{"compound": "bare Mo(110) surface", "system": "surface Mo atom (bonded to 10 Mo, and to 2 C and Mg of the adsorbate; 0.1 Å above the adsorbate-free surface's top heavy atom; one of 2 alike) beside intact adsorbed MgCp2, surface coverage 0.89 nm⁻²", "method": "r2SCAN on r2SCAN+rVV10 geometries", "remark": "partly dissociated, with a bond stretched by over 18%", "ground-state partial charge on Mo from Bader analysis [e]": 0.13, "Bader charge of Mo with the core hole (hole charge included) [e]": -0.33, "full span of initial-state Mo 3d5/2 XPS shifts within the set of like atoms (highest − lowest) [eV]": 0.32}
{"compound": "added Mo atom in a-La₂Si₂O₇", "system": "q = +3, ensemble mean over amorphous models, lowest-energy site in each", "method": "r²SCAN", "remark": "a learned potential made the glass", "net atomic charge of Mo from Bader analysis [e]": 1.81, "total spin moment of the cell [μ_B]": 2}
{"compound": "TiSi (titanium monosilicide)", "space_group": "Pnma", "system": "Mo diffusing by the vacancy mechanism, Ti-site substitution plus Ti vacancy, b < c < a cell convention", "method": "r²SCAN", "Bader charge on Mo at the saddle point [e]": 0.03, "local magnetic moment on Mo in the transition state [μ_B]": 0, "saddle-point relaxation volume [Å3]": 5.2, "closest Mo-Si contact in the saddle-point configuration [Å]": 2.34, "closest Mo-Ti contact in the saddle-point configuration [Å]": 2.62}
{"compound": "Al3 Ru2", "space_group": "I4/mmm", "system": "Mo diffusing by the vacancy mechanism, substituting for Ru, as a complex with a vacant Ru site", "method": "r²SCAN", "Q_Bader(Mo), lowest-energy state [e]": -1.19, "local magnetic moment on Mo in the most stable configuration [μ_B]": 0, "relaxation volume in the lowest-energy state [Å3]": 3.7, "d_min(Mo-Ru) in the lowest-energy configuration [Å]": 2.46, "d_min(Mo-Al) in the lowest-energy configuration [Å]": 2.63}
{"compound": "added Mo atom in a-Ge₂As₃Se₅", "system": "q = +3, ensemble mean over amorphous models, lowest-energy site in each", "method": "r²SCAN", "remark": "a learned potential made the glass; the guest binds to a flaw of the glass in some cells", "net atomic charge of Mo from Bader analysis [e]": 1.08, "total spin moment of the cell [μ_B]": 2}
{"compound": "an extra Mo atom in hydrogenated amorphous carbon (a-C:H) with 36% H", "system": "charge 0, mean over cells", "method": "r²SCAN", "remark": "the glass is a bond-switching model", "Bader charge of molybdenum (Mo) at the saddle point of the diffusion hop [e]": 1.07, "E_strain of the glass (transition state of migration) [eV]": 4.58}